Calculated properties

A (11-20) slab of trigonal Cd2AsBr [#156] (4.4 Å thick) was studied in PBE+D3(BJ), where its electron affinity equals 3.4 eV.